Within r²SCAN, manganese at the magnesium position (next to 2 Se and 2 Te) in Mg₃SeTe₂ (#119) (16.7% Mn) is found to have an a-axis length of 4.446 angstrom, a cell length c of 18.69 angstrom, an avg. dopant–NN distance (4 neighbors) of 2.661 angstrom and a volume change per atom of -0.752 %.
Pt₂Ni₃ (001) (#12) (12.4 Å film) was studied in MEAM (force field), where its surface energy equals 2.04 J m⁻².
Experiment gives CoPd (phase not stated) an ordered moment of 2 μB (for Co, neutron diffraction). CoPd (#166) was studied in GGA-PBEsol, where its density of states within about 0.4 eV of the Fermi energy equals 1.188 states/eV per atom, its spin polarization near E_F equals -69.46 % and its maximum atom-resolved spin moment equals 1.868 Bohr magnetons.
Within HSE06@PBE, a 2D sheet of ordered Hf₀.₅Zr₀.₅PI₀.₅Cl₀.₅ (remark: doubtful: the step to a band edge, which was taken from another method's bands, may not hold here) is found to have an IP of 5.93 eV.
Within GGA-PBEsol, a (010) surface slab of ordered CaSn₀.₅Ge₀.₅ (about 9 Å thick (on the ordered crystal's own axes), with Ba for the outermost Ca) is found to have a WF of 2.77 eV.
A (111) surface slab of NiSi₂ (nickel disilicide) (about 12 Å thick, with V for the outermost Si) was studied in revPBE, where its density of states within about 0.2 eV of the Fermi energy equals 0.583 states/eV per atom, its spin polarization near E_F equals 75.12 % and its maximum atom-resolved spin moment equals 1.631 Bohr magnetons.
HgZnSeSO₈ (#6) was studied in HSE06@PBE, where its calculated maximum gap around the Fermi energy equals 3.580 eV and its calculated energy separation between the highest filled and lowest empty states equals 3.580 eV.
Within GGA-PBE, monoclinic yttrium niobate (110) (4.8 Å film) is found to have a mean nearest-neighbour (NN) spacing of 1.935 angstrom, a vertical distance between the film's topmost and bottommost nuclei of 4.108 angstrom and a separation of the closest pair of atoms of 1.827 angstrom.
Within RPBE, Cu3Au-type Pt₃Mn (111) (6.8 Å film) (remark: doubtful: it includes the strain energy of another functional's geometry) is found to have a surface energy of 1.41 J m⁻².
Cs₂TeCl₆ (cesium hexachlorotellurate) (#225) was studied in DFT-LDA, where its ΔH_f equals -1.53 eV atom⁻¹.
Within GGA-PBEsol, Lu substituting for Zr (site 1 of 2) in a sheet of HfZr2TaS8 (1 in 4) is found to have a substitution energy of -0.41 eV.
Within r²SCAN, H substituting for N (next to 2 Nb and 4 Ti) in Ti2NbVN4 (Pmmm) (6.25% H) is found to have an a-axis length of 3.005 angstrom, a b of 4.242 angstrom, a cell length c of 6.013 angstrom, an avg. dopant–NN distance (6 neighbors) of 2.113 angstrom and a volume change per atom of -0.656 %.